Simulation summary

| Formula | Case | Theory | Remark | ⁶⁷Zn C_Q [MHz] |
|---|---|---|---|---|
| amorphous InGaZnO4 (cooled at 270 K/ps) | Zn atom (bonded to 4 O; 2.33 Å from the defect) at interstitial H (charge +1; as a hydroxyl; nearest metals Zn at 2.3 Å, In at 2.5 Å, Zn at 2.8 Å, In at 2.9 Å and Zn at 3.1 Å) | HSE06 on r2SCAN geometries | such values missed their lab check; a learned potential made the glass | 19.9 |